Crystal, Space group, Method, Remark, Result
Cs4Pb4I7Cl5, "Pm, no. 6", DFT-PBEsol, doubtful, hole conductivity effective mass (directional harmonic mean) 1.191 m_e
BaPtO3, P63mc, DFT-HSE06, -, hole conductivity effective mass (directional harmonic mean) 2.486 m_e
PoBiBr, "P3m1, no. 156", r2SCAN+D3(BJ), -, hole conductivity effective mass (directional harmonic mean) 0.799 m_e
Hf5SSe8Te, "Cm, no. 8", rVV10, -, hole conductivity effective mass (directional harmonic mean) 0.274 m_e; Voigt–Reuss–Hill shear modulus 22.01 GPa; Hill-averaged Young's modulus 54.31 GPa; VRH Poisson's ratio 0.234
In2S3, Cmc21, rVV10, doubtful, hole conductivity effective mass (directional harmonic mean) 0.797 m_e
Al8As3PSb4, "C2, no. 5", DFT-PBEsol, -, hole conductivity effective mass (directional harmonic mean) 0.239 m_e; ΔH_mix relative to Al2AsSb (I-42d) and Al2PSb (I-42d) 1.334 meV per atom
LiCrCoIO6, "R3, no. 146", DFT-PBEsol, -, hole conductivity effective mass (directional harmonic mean) 2.482 m_e; ΔH_mix relative to LiCo2IO6 (R3) and LiCr2IO6 (R3) 12.87 meV per atom
Mg8Si3GeO16, "Pm, no. 6", OFR2, -, hole conductivity effective mass (directional harmonic mean) 2.187 m_e